Relaxed structures from a DFT study of NiCl adsorbed on Ni/Si-terminated NiSi(111) precovered with 2.6 Si per nm²

They can include metastable forms and reference structures, such as a clean host or a free molecule. Learned potentials proposed many of the starting structures, and made any amorphous part.

A slab (ClNi43Si51), relaxed in rev-vdW-DF2 with the first 51 atoms held:
95
Lattice="12.2077 0 0 -3.6401 9.4845 0 0 0 25" pbc="T T F"
Si 10.925 0.632 6
Si 5.643 3.794 6
Si 0.36 6.955 6
Ni 10.224 2.833 6.214
Ni 4.942 5.995 6.214
Ni -0.341 9.156 6.214
Si 5.426 0.475 6.349
Si 0.144 3.637 6.349
Si 7.069 6.798 6.349
Si 1.746 1.488 6.425
Si 8.671 4.65 6.425
Si 3.389 7.811 6.425
Ni 3.874 2.291 6.56
Ni -1.409 5.453 6.56
Ni 5.516 8.614 6.56
Si 8.455 1.331 6.774
Si 3.172 4.492 6.774
Si -2.11 7.654 6.774
Ni 6.365 2.25 7.511
Ni 1.083 5.412 7.511
Ni 8.008 8.573 7.511
Ni -0.119 1.743 7.78
Ni 6.806 4.905 7.78
Ni 1.523 8.066 7.78
Si 9.998 2.662 8.517
Si 4.716 5.824 8.517
Si -0.567 8.985 8.517
Ni 2.372 1.702 8.731
Ni 9.297 4.863 8.731
Ni 4.015 8.025 8.731
Si 6.102 0.357 8.942
Si 4.499 2.505 8.866
Si 0.82 3.518 8.942
Si -0.783 5.667 8.866
Si 7.745 6.68 8.942
Si 6.142 8.828 8.866
Ni 8.229 1.16 9.077
Ni 2.947 4.321 9.077
Ni -2.336 7.483 9.077
Si 0.603 0.2 9.291
Si 7.528 3.361 9.291
Si 2.246 6.522 9.291
Ni 10.721 1.119 10.028
Ni 5.438 4.28 10.028
Ni 0.156 7.441 10.028
Ni 4.236 0.612 10.296
Ni -1.046 3.773 10.296
Ni 5.879 6.934 10.296
Si 2.147 1.531 11.033
Si 9.072 4.692 11.033
Si 3.789 7.854 11.033
Ni 6.733 0.573 11.245
Ni 1.463 3.724 11.188
Ni 8.382 6.893 11.223
Si 8.87 1.35 11.431
Si 5.168 2.388 11.446
Si 3.586 4.528 11.439
Si -1.699 7.662 11.417
Si 6.836 8.706 11.442
Si -0.099 5.536 11.465
Ni 0.391 0.034 11.626
Ni 7.309 3.184 11.603
Ni 2.022 6.346 11.621
Si -0.341 2.219 11.772
Si 6.615 5.396 11.791
Si 1.338 8.557 11.786
Ni -0.767 9.444 12.504
Ni 9.781 3.15 12.55
Ni 4.486 6.306 12.597
Ni 3.323 2.571 12.841
Ni -1.974 5.732 12.826
Ni 4.976 8.877 12.81
Si 1.16 3.488 13.417
Si 8.198 6.672 13.548
Si 6.545 0.328 13.576
Ni 5.742 2.448 13.697
Ni 7.382 8.805 13.727
Ni 0.4 5.657 13.765
Si 9.608 1.192 14.017
Ni -0.412 1.814 13.991
Si 7.892 2.917 13.993
Ni 6.516 4.985 13.992
Si 2.575 6.207 14.009
Si -0.985 7.54 14.027
Ni 1.178 8.164 13.981
Si -2.664 9.276 14.033
Si 4.38 4.325 14.061
Si 4.136 0.872 14.328
Si 5.857 7.199 14.343
Si -1.116 4.029 14.369
Si 2.026 1.757 14.93
Si 8.922 4.855 14.916
Si 3.707 8.059 14.951
Ni 2.42 4.226 15.074
Cl 1.929 2.872 16.878

A slab (ClNi43Si51), relaxed in rev-vdW-DF2 with the first 51 atoms held:
95
Lattice="12.2077 0 0 -3.6401 9.4845 0 0 0 25" pbc="T T F"
Si 10.925 0.632 6
Si 5.643 3.794 6
Si 0.36 6.955 6
Ni 10.224 2.833 6.214
Ni 4.942 5.995 6.214
Ni -0.341 9.156 6.214
Si 5.426 0.475 6.349
Si 0.144 3.637 6.349
Si 7.069 6.798 6.349
Si 1.746 1.488 6.425
Si 8.671 4.65 6.425
Si 3.389 7.811 6.425
Ni 3.874 2.291 6.56
Ni -1.409 5.453 6.56
Ni 5.516 8.614 6.56
Si 8.455 1.331 6.774
Si 3.172 4.492 6.774
Si -2.11 7.654 6.774
Ni 6.365 2.25 7.511
Ni 1.083 5.412 7.511
Ni 8.008 8.573 7.511
Ni -0.119 1.743 7.78
Ni 6.806 4.905 7.78
Ni 1.523 8.066 7.78
Si 9.998 2.662 8.517
Si 4.716 5.824 8.517
Si -0.567 8.985 8.517
Ni 2.372 1.702 8.731
Ni 9.297 4.863 8.731
Ni 4.015 8.025 8.731
Si 6.102 0.357 8.942
Si 4.499 2.505 8.866
Si 0.82 3.518 8.942
Si -0.783 5.667 8.866
Si 7.745 6.68 8.942
Si 6.142 8.828 8.866
Ni 8.229 1.16 9.077
Ni 2.947 4.321 9.077
Ni -2.336 7.483 9.077
Si 0.603 0.2 9.291
Si 7.528 3.361 9.291
Si 2.246 6.522 9.291
Ni 10.721 1.119 10.028
Ni 5.438 4.28 10.028
Ni 0.156 7.441 10.028
Ni 4.236 0.612 10.296
Ni -1.046 3.773 10.296
Ni 5.879 6.934 10.296
Si 2.147 1.531 11.033
Si 9.072 4.692 11.033
Si 3.789 7.854 11.033
Ni 6.741 0.562 11.19
Ni 1.462 3.731 11.222
Ni 8.378 6.894 11.245
Si 8.861 1.366 11.422
Si 3.593 4.515 11.43
Si -0.085 5.542 11.439
Si -1.693 7.669 11.432
Si 6.81 8.712 11.442
Si 5.183 2.376 11.457
Ni 0.387 0.019 11.605
Ni 7.3 3.184 11.619
Ni 2.035 6.344 11.612
Si -0.305 2.234 11.789
Si 6.612 5.397 11.789
Si 1.31 8.536 11.776
Ni 4.505 6.307 12.538
Ni -0.781 9.472 12.55
Ni 9.764 3.134 12.604
Ni 3.311 2.568 12.814
Ni -1.94 5.698 12.808
Ni 4.968 8.898 12.858
Si 6.446 0.328 13.435
Si 1.284 3.509 13.546
Si 8.208 6.614 13.572
Ni 5.681 2.491 13.746
Ni 0.464 5.637 13.726
Ni 7.406 8.742 13.684
Si 9.699 1.136 14.025
Ni -0.383 1.803 13.99
Si 7.853 2.977 14.001
Si 4.294 4.371 14.038
Ni 6.475 4.967 13.977
Si 2.623 6.132 14.033
Si -0.95 7.503 14.02
Ni 1.227 8.147 13.994
Si -2.661 9.219 13.995
Si 5.84 7.163 14.342
Si 4.165 0.868 14.362
Si -1.052 4.019 14.35
Si 2.006 1.682 14.905
Si 8.991 4.832 14.935
Si 3.712 8.069 14.927
Ni 7.786 0.922 15.121
Cl 7.977 1.228 17.219

A slab (ClNi43Si51), relaxed in rev-vdW-DF2 with the first 51 atoms held:
95
Lattice="12.2077 0 0 -3.6401 9.4845 0 0 0 25" pbc="T T F"
Si 10.925 0.632 6
Si 5.643 3.794 6
Si 0.36 6.955 6
Ni 10.224 2.833 6.214
Ni 4.942 5.995 6.214
Ni -0.341 9.156 6.214
Si 5.426 0.475 6.349
Si 0.144 3.637 6.349
Si 7.069 6.798 6.349
Si 1.746 1.488 6.425
Si 8.671 4.65 6.425
Si 3.389 7.811 6.425
Ni 3.874 2.291 6.56
Ni -1.409 5.453 6.56
Ni 5.516 8.614 6.56
Si 8.455 1.331 6.774
Si 3.172 4.492 6.774
Si -2.11 7.654 6.774
Ni 6.365 2.25 7.511
Ni 1.083 5.412 7.511
Ni 8.008 8.573 7.511
Ni -0.119 1.743 7.78
Ni 6.806 4.905 7.78
Ni 1.523 8.066 7.78
Si 9.998 2.662 8.517
Si 4.716 5.824 8.517
Si -0.567 8.985 8.517
Ni 2.372 1.702 8.731
Ni 9.297 4.863 8.731
Ni 4.015 8.025 8.731
Si 6.102 0.357 8.942
Si 4.499 2.505 8.866
Si 0.82 3.518 8.942
Si -0.783 5.667 8.866
Si 7.745 6.68 8.942
Si 6.142 8.828 8.866
Ni 8.229 1.16 9.077
Ni 2.947 4.321 9.077
Ni -2.336 7.483 9.077
Si 0.603 0.2 9.291
Si 7.528 3.361 9.291
Si 2.246 6.522 9.291
Ni 10.721 1.119 10.028
Ni 5.438 4.28 10.028
Ni 0.156 7.441 10.028
Ni 4.236 0.612 10.296
Ni -1.046 3.773 10.296
Ni 5.879 6.934 10.296
Si 2.147 1.531 11.033
Si 9.072 4.692 11.033
Si 3.789 7.854 11.033
Ni 6.728 0.56 11.226
Ni 1.46 3.731 11.219
Ni 8.375 6.888 11.273
Si 8.85 1.342 11.418
Si 5.171 2.376 11.441
Si 3.592 4.526 11.429
Si -0.088 5.553 11.424
Si -1.689 7.688 11.427
Si 6.813 8.711 11.408
Ni 0.388 0.022 11.598
Ni 7.299 3.171 11.573
Ni 2.036 6.347 11.612
Si -0.306 2.236 11.801
Si 6.602 5.386 11.802
Si 1.332 8.559 11.807
Ni 2.866 0 12.547
Ni 9.757 3.112 12.553
Ni 4.512 6.317 12.568
Ni 3.305 2.572 12.808
Ni -1.945 5.731 12.797
Ni 4.964 8.904 12.843
Si 1.25 3.506 13.545
Si 6.563 0.392 13.568
Si 8.232 6.584 13.616
Ni 7.425 8.703 13.632
Ni 5.677 2.487 13.728
Ni 0.439 5.663 13.714
Si 7.778 3.118 13.882
Ni -0.428 1.801 13.991
Si 4.271 4.358 14.039
Ni 6.425 5.017 14.023
Si 2.59 6.079 14.002
Si -0.969 7.531 14.027
Ni 1.211 8.177 14.017
Si -2.67 9.262 13.99
Si 9.679 0.934 14.181
Si -1.083 4.101 14.255
Si 4.16 0.882 14.351
Si 5.84 7.216 14.364
Si 1.999 1.715 14.923
Si 3.647 8.001 14.861
Ni 9.57 2.918 15.211
Si 8.629 4.982 15.285
Cl 9.156 1.002 16.447
